| formula | system | functional | remark | energy relative to the rutile phase [meV per formula unit] |
|---|---|---|---|---|
| α-PbO2-type TiO2 with 4 Sn substituted for Ti per 8 formula units | a single unstressed quasi-random cell | DFT (PBEsol) | the same calculation in r2SCAN+rVV10 missed its lab check; these methods wrongly put other TiO2 phases below rutile; the α-PbO2-type cell's phonons weren't tested | -14.3 |
| Sc/F co-substituted anatase TiO2 with 1 Sc on the Ti sublattice and 1 F on the O sublattice per 16 f.u. | most stable configuration found, fully relaxed cell | r²SCAN+rVV10 | this method missed its lab check; these methods wrongly put other TiO2 phases below rutile | 10.5 |
| Zr-doped brookite TiO2 (1 Zr on Ti sites per 8 f.u.) | zero applied stress | DFT-LDA | the same calculation in r2SCAN+rVV10 missed its lab check; these methods wrongly put other TiO2 phases below rutile; the brookite cell's phonons weren't tested | -41.3 |
| anatase TiO2 with 2 Al for Ti and 1 O vacancy in 12 formula units | lowest arrangement found, stress-free | HSE06 on r²SCAN+rVV10 geometries | the same calculation in r2SCAN+rVV10 missed its lab check; these methods wrongly put other TiO2 phases below rutile | -109.6 |
| 16-formula-unit cell of α-PbO2-phase TiO2 containing 1 Sc and 1 Ta in place of Ti atoms | most stable configuration found, fully relaxed cell | HSE06 on r²SCAN+rVV10 geometries | the same calculation in r2SCAN+rVV10 missed its lab check; these methods wrongly put other TiO2 phases below rutile; the α-PbO2-type cell's phonons weren't tested | -12.5 |
| 8-formula-unit cell of α-PbO2-phase TiO2 containing 4 In and 4 Ta in place of Ti atoms | most stable configuration found, fully relaxed cell | r²SCAN+rVV10 | this method missed its lab check; these methods wrongly put other TiO2 phases below rutile; the α-PbO2-type cell's phonons weren't tested | -138.4 |
| calcium- and tantalum-doped TiO2 anatase (1 Ca and 2 Ta in place of titanium in 16 formula units) | most stable configuration found, fully relaxed cell | HSE06 on r²SCAN+rVV10 geometries | the same calculation in r2SCAN+rVV10 missed its lab check; the rutile cell can't hold a distortion that may lower it; these methods wrongly put other TiO2 phases below rutile | -73.7 |
| α-PbO2-type TiO2 co-doped with 1 Al on Ti sites and 1 Cl on O sites in 16 formula units | most stable configuration found, fully relaxed cell | DFT (PBEsol) | the same calculation in r2SCAN+rVV10 missed its lab check; the rutile cell can't hold a distortion that may lower it; these methods wrongly put other TiO2 phases below rutile; the α-PbO2-type cell's phonons weren't tested | 2.6 |
| anatase TiO2 with 1 Ge for Ti in 8 formula units | stress-free | DFT-LDA | the same calculation in r2SCAN+rVV10 missed its lab check; these methods wrongly put other TiO2 phases below rutile | -12.0 |
| Y/F co-substituted anatase TiO2 with 1 Y on the Ti sublattice and 1 F on the O sublattice per 16 f.u. | most stable configuration found, fully relaxed cell | DFT (PBEsol) | the same calculation in r2SCAN+rVV10 missed its lab check; the rutile cell can't hold a distortion that may lower it; these methods wrongly put other TiO2 phases below rutile | -63.1 |
| anatase-phase TiO2 with 1 Sc substituted for Ti and 1 Li inserted interstitially in a cell of 8 formula units | most stable configuration found, fully relaxed cell | HSE06 on r²SCAN+rVV10 geometries | the same calculation in r2SCAN+rVV10 missed its lab check; these methods wrongly put other TiO2 phases below rutile | -105.3 |
| anatase-phase TiO2 with 1 Ga substituted for Ti and 1 Li inserted interstitially in a cell of 8 formula units | most stable configuration found, fully relaxed cell | DFT (PBEsol) | the same calculation in r2SCAN+rVV10 missed its lab check; these methods wrongly put other TiO2 phases below rutile | -83.4 |
| Hf-doped brookite TiO2 (1 Hf on Ti sites per 16 f.u.) | zero applied stress | r²SCAN+rVV10 | this method missed its lab check; these methods wrongly put other TiO2 phases below rutile; the brookite cell's phonons weren't tested | -16.7 |
| anatase TiO2 with 1 Ga for Ti and 1 Ta for Ti in 8 formula units | lowest arrangement found, stress-free | DFT-LDA | the same calculation in r2SCAN+rVV10 missed its lab check; these methods wrongly put other TiO2 phases below rutile | -20.7 |
| 8-formula-unit cell of α-PbO2-phase TiO2 containing 2 Sc and 1 W in place of Ti atoms | most stable configuration found, fully relaxed cell | HSE06 on r²SCAN+rVV10 geometries | the same calculation in r2SCAN+rVV10 missed its lab check; these methods wrongly put other TiO2 phases below rutile; the α-PbO2-type cell's phonons weren't tested | -51.5 |
| brookite TiO2 with 1 Pb for Ti and 1 O vacancy in 8 formula units | lowest arrangement found, stress-free | DFT (PBEsol) | the same calculation in r2SCAN+rVV10 missed its lab check; the rutile cell is partly reconstructed; the brookite cell is partly reconstructed; these methods wrongly put other TiO2 phases below rutile; the brookite cell's phonons weren't tested | -27.5 |
| anatase TiO2:Er (2 Er replacing Ti, 1 O vacancy, 12-formula-unit cell) | most stable configuration found, fully relaxed cell | r²SCAN+rVV10 | this method missed its lab check; the rutile cell can't hold a distortion that may lower it; these methods wrongly put other TiO2 phases below rutile | -17.3 |
| α-PbO2-type TiO2 with 1 Si for Ti in 16 formula units | stress-free | r²SCAN+rVV10 | this method missed its lab check; these methods wrongly put other TiO2 phases below rutile; the α-PbO2-type cell's phonons weren't tested | -20.1 |
| TiO2:Mg (anatase, 1 Mg_Ti and 1 Mg_int in 16 formula units) | most stable configuration found, fully relaxed cell | HSE06 on r²SCAN+rVV10 geometries | the same calculation in r2SCAN+rVV10 missed its lab check; the rutile cell can't hold a distortion that may lower it; these methods wrongly put other TiO2 phases below rutile | -67.7 |
| anatase TiO2 with 1 P for Ti and 1 N for O in 8 formula units | lowest arrangement found, stress-free | DFT (PBEsol) | the same calculation in r2SCAN+rVV10 missed its lab check; these methods wrongly put other TiO2 phases below rutile | -84.4 |
| α-PbO2-type TiO2 with 6 Sn substituted for Ti per 8 formula units | a single unstressed quasi-random cell | DFT-LDA | the same calculation in r2SCAN+rVV10 missed its lab check; these methods wrongly put other TiO2 phases below rutile; the α-PbO2-type cell's phonons weren't tested | -19.7 |
| α-PbO2-type TiO2 co-doped with 1 Ga on Ti sites and 1 Cl on O sites in 8 formula units | most stable configuration found, fully relaxed cell | DFT-LDA | the same calculation in r2SCAN+rVV10 missed its lab check; these methods wrongly put other TiO2 phases below rutile; the α-PbO2-type cell's phonons weren't tested | 0.2 |
| baddeleyite-type TiO2 | stress-free | DFT (PBEsol) | not checked against measurements; the baddeleyite-type cell is probably only metastable; these methods wrongly put other TiO2 phases below rutile; the baddeleyite-type cell's phonons weren't tested | 13.9 |
| α-PbO2-type TiO2 with 1 Sn for Ti in 8 formula units | stress-free | DFT-LDA | the same calculation in r2SCAN+rVV10 missed its lab check; these methods wrongly put other TiO2 phases below rutile; the α-PbO2-type cell's phonons weren't tested | -35.6 |
| aluminum- and tantalum-doped TiO2 anatase (1 Al and 1 Ta in place of titanium in 16 formula units) | most stable configuration found, fully relaxed cell | HSE06 on r²SCAN+rVV10 geometries | the same calculation in r2SCAN+rVV10 missed its lab check; these methods wrongly put other TiO2 phases below rutile | -77.4 |
| Al-substituted TiO2 in the brookite phase (2 Al replacing Ti, 1 O vacancy, 8-f.u. cell) | most stable configuration found, fully relaxed cell | r²SCAN+rVV10 | this method missed its lab check; a lower form of the rutile cell exists; a lower form of the brookite cell exists; these methods wrongly put other TiO2 phases below rutile; the brookite cell's phonons weren't tested | -20.8 |
| anatase TiO2 with 2 Ti replaced by Sn in a supercell of 8 formula units | a single unstressed quasi-random cell | HSE06 on r²SCAN+rVV10 geometries | the same calculation in r2SCAN+rVV10 missed its lab check; these methods wrongly put other TiO2 phases below rutile | -39.0 |
| Hf-doped brookite TiO2 (3 Hf on Ti sites per 8 f.u.) | a single unstressed quasi-random cell | HSE06 on r²SCAN+rVV10 geometries | the same calculation in r2SCAN+rVV10 missed its lab check; these methods wrongly put other TiO2 phases below rutile; the brookite cell's phonons weren't tested | -37.8 |
| Ce-doped brookite TiO2 (4 Ce on Ti sites per 8 f.u.) | a single unstressed quasi-random cell | DFT (PBEsol) | the same calculation in r2SCAN+rVV10 missed its lab check; the rutile cell is partly reconstructed; the brookite cell is partly reconstructed; these methods wrongly put other TiO2 phases below rutile; the brookite cell's phonons weren't tested | -99.9 |
| Ba/F co-substituted anatase TiO2 with 1 Ba on the Ti sublattice and 2 F on the O sublattice per 16 f.u. | most stable configuration found, fully relaxed cell | HSE06 on r²SCAN+rVV10 geometries | the same calculation in r2SCAN+rVV10 missed its lab check; the rutile cell is partly reconstructed; the rutile cell can't hold a distortion that may lower it; these methods wrongly put other TiO2 phases below rutile | -209.2 |
| TiO2:Sc (anatase, 3 Sc_Ti and 1 Sc_int in 12 formula units) | most stable configuration found, fully relaxed cell | DFT-LDA | the same calculation in r2SCAN+rVV10 missed its lab check; the rutile cell can't hold a distortion that may lower it; these methods wrongly put other TiO2 phases below rutile | -79.2 |
| 8-formula-unit cell of α-PbO2-phase TiO2 containing 1 In and 1 P in place of Ti atoms | most stable configuration found, fully relaxed cell | DFT (PBEsol) | the same calculation in r2SCAN+rVV10 missed its lab check; these methods wrongly put other TiO2 phases below rutile; the α-PbO2-type cell's phonons weren't tested | -48.1 |